Computed values

| Compound | Space group | System | Method | Remark | Result |
|---|---|---|---|---|---|
| Fe₃Co₄Ge (iron cobalt germanide) | P4/mmm | at 4 GPa | PET-OMat-S (machine-learned potential) | - | mean atomic volume 11.3 Å³ per atom |
| calcium nitride | P3̄m1 | - | r2SCAN | without LO-TO splitting | highest Γ-point phonon frequency 418 cm⁻¹ |
| MgCd₅Te₆ (magnesium cadmium telluride) | R3 | - | r2SCAN | - | ε(0) 9.8 |
| GeSi₅C₂ | Pmm2 | under uniaxial strain of +3.6% in the [100] direction | HSE06 | - | lowest optical phonon frequency at Γ (imaginary shown as negative) 108.4 cm⁻¹ |
| La-Ag-In compound LaAg₄In | Cmmm | - | r2SCAN | - | mean atomic volume 21.9 Å³ per atom |
| tantalum pentoxide | Cmmm | at 4.5 GPa | PBEsol | - | bulk elastic modulus 250 GPa |
| CsIrTe₂ (cesium iridium telluride) | P3̄m1 | - | HSE06 | - | calculated Eg 1.66 eV |
| KSr2O6I | R-3 | +1.5% biaxial strain in the (11-20) plane, other dimensions held | r2SCAN | - | strain energy per atom 3.067 meV per atom; ⟨σ∥⟩ (tension positive) 2.044 GPa |
| LaYCN₂O₂ | P3m1 | at 20 GPa | PBEsol | without LO-TO splitting | highest Γ-point phonon frequency 2212 cm⁻¹ |
| Sr₂ZrTiN₄ (strontium zirconium titanium nitride) | P4mm | - | r2SCAN | without LO-TO splitting | highest Γ-point phonon frequency 808 cm⁻¹ |
| Mo-Co compound MoCo₈ | I4/mmm | - | GAM | doubtful | total magnetic moment per atom 1.23 Bohr magnetons per atom |
| TaPt2Se4STe | Cm | - | r2SCAN+D3(BJ) | - | volumetric mass density 8.723 g cm⁻³; average nearest-neighbor distance 2.499 angstrom; cell parameter a 13.57 angstrom; unit-cell parameter b 3.612 angstrom; cell length c 8.419 angstrom; cell angle beta (conventional cell) 105.1 degrees |